Simulation summary

When Au$_8$MnNiSc$_2$ in #139 is calculated with HSE06 hybrid DFT, the net moment is 0.41 μB/atom. When IrScYZn in #216 is calculated with r2SCAN-L, the volume is 19.3 Å³/atom. When Cd$_5$HgS$_4$Se$_2$ in #5 is calculated with rVV10, the hole mass (harmonic mean over directions) is 0.760 m_e, the shear modulus (Hill average) is 17.43 GPa, the Young's modulus (Hill average) is 44.76 GPa, the highest zone-centre vibration of the computed cell is 306.2 cm⁻¹, the energy of mixing from Hg3S2Se and Cd3S2Se in the C2 structure is 6.051 meV/atom and the Poisson's ratio (Hill average) is 0.284. When NbMoCu6 in P4/mmm is calculated with r2SCAN meta-GGA, the volume is 12.8 Å³/atom. We ran HSE06 hybrid DFT on AgS$_2$Sc in #156 and found that its calculated band gap is 2.58 eV. We ran r2SCAN meta-GGA on F$_4$LaLu$_3$Se$_4$ in #44 and found that its calculated smallest direct gap is 2.322 eV. When InNi$_3$ in #194 (uniaxial [1$\bar{1}$00] strain of -2.4%) is calculated with PET-OMat-S (machine-learned potential), the energy relative to the unstrained cell is 3.331 meV/atom and the uniaxial stress, positive in tension is -3.418 GPa. We ran DFT (PBEsol) on alpha-AuTi (+1.12% shear deformation between [110] and [001]) and found that its density of states within about 0.2 eV of the Fermi level is 0.523 states/eV per atom, its mean Fermi velocity is 4.202 10⁵ m/s, its energy relative to the unstrained cell is 0.633 meV/atom and its shear stress is 1.110 GPa. We ran r2SCAN meta-GGA on LiCuGa2Se4 in I-42m and found that its volume is 22.3 Å³/atom. When AlAsHNa in #186 is calculated with r2SCAN meta-GGA (remark: without LO-TO splitting), the top optical phonon is 1675 cm-1. When Cd$_2$Pb$_2$SSe$_3$ in #156 is calculated with r2SCAN meta-GGA, the energy of formation is -0.60 eV/atom. When Cd$_2$Mg$_5$S$_7$ in #160 is calculated with r2SCAN meta-GGA, the volume is 23.4 Å³/atom. When P$_2$ScTi$_2$Zr in #107 is calculated with DFT (PBEsol), the elastic constant C33 is 298.9 GPa, the elastic constant C44 is 96.31 GPa, the Drude plasma energy (mean over directions) is 3.653 eV, the Drude plasma energy (in the basal plane) is 4.087 eV, the Drude plasma energy (along c) is 2.572 eV and the resistivity times mean free path, ρλ (mean over directions) is 13.51 10⁻¹⁶ Ω m². We ran GLLB-SC on MgCa2F6 in P-31m (+3% uniaxial strain along [0001]) (remark: doubtful: the differences between the cells may be largely numerical noise or rounding) and found that its calculated smallest direct gap is 12.72 eV. We ran PET-OMAD-S (machine-learned potential) on Ga$_5$N$_2$PSb$_2$ in #160 and found that its shear modulus (Hill average) is 21.50 GPa, its Young's modulus (Hill average) is 58.67 GPa, its elastic constant C11 is 89.75 GPa, its elastic constant C12 is 60.02 GPa, its elastic constant C13 is 54.21 GPa and its elastic constant C33 is 145.2 GPa. We ran HSE06+D3(BJ) on AlCdCl$_4$ in #2 and found that its calculated band gap is 3.83 eV. When Hg$_3$SSe$_2$ in #9 is calculated with r2SCAN meta-GGA, the highest zone-centre vibration of the computed cell is 255.2 cm⁻¹. We ran DFT (PBEsol) on Ge$_2$TaZn in #123 and found that its volume is 16.1 Å³/atom. Measurements on unstrained SiC (4H, P63mc) find a band gap of 3.23 eV (indirect). When 27R-silicon carbide in #160 (uniaxial [0001] strain of +2%) is calculated with GFN1-xTB (tight binding), the calculated band gap is 2.26 eV. We ran HSE06 hybrid DFT on As$_5$Hg$_4$P$_3$ in #1 and found that its volume is 25.8 Å³/atom. We ran HISS on GaTi$_3$ in #223 and found that its calculated band gap is 0.00 eV. We ran r2SCAN meta-GGA on C$_2$CaLa$_4$Sn$_2$Sr in #139 and found that its density of states within about 0.4 eV of the Fermi level is 0.289 states/eV per atom and its highest zone-centre vibration of the computed cell is 426.7 cm⁻¹. We ran PET-MAD-S 1.6 (machine-learned potential) on Mo$_3$TaTi$_2$ in #123 and found that its bulk modulus is 164 GPa. We ran WC on CaIn2As2 in R-3m and found that its calculated band gap is 0.00 eV. We ran r2SCAN meta-GGA on BiCdPSi in #24 (uniaxial [010] strain of +2.4%) and found that its lowest optical phonon at the zone centre (negative if imaginary) is 38.60 cm⁻¹. We ran HSE06 hybrid DFT on CHfNTi in #109 and found that its volume is 10.9 Å³/atom. When Ag$_2$GaLaPt in #107 (constrained to the Mg$_2$LaPtGa lattice) is calculated with r2SCAN meta-GGA, the phonon-limited resistivity at 300 K is 28.7 μΩ cm. We ran HSE06 hybrid DFT on Cd$_3$MgTe$_4$ in #156 and found that its calculated band gap is 1.83 eV. We ran PET-OMat-S (machine-learned potential) on KS$_3$Tl in #36 (+1.12% shear deformation between [001] and [010]) and found that its energy relative to the unstrained cell is 0.072 meV/atom and its shear stress is 0.079 GPa. We ran r2SCAN meta-GGA on zinc sulfide in #186 (uniaxial strain ∥ [1$\bar{1}$00]: +1%, transverse dimensions constant) and found that its energy relative to the unstrained cell is 0.794 meV/atom and its uniaxial stress, positive in tension is 1.301 GPa. We ran N12-SX on SrO4Br2 in Ccce and found that its calculated band gap is 3.60 eV. We ran r2SCAN+SOC on In$_3$IrRhTi$_3$ in #174 and found that its volume is 17.6 Å³/atom.